Simulation summary

Formula & Symmetry & Method & Remark & Formation energy referenced to the Pnma phases of TiCoSi and TiNiSi [meV/atom] \\
\hline
Ti2CoNiSi2 & Pmc21 & OFR2 & doubtful: it includes the strain energy of another functional's geometry & 9.139 \\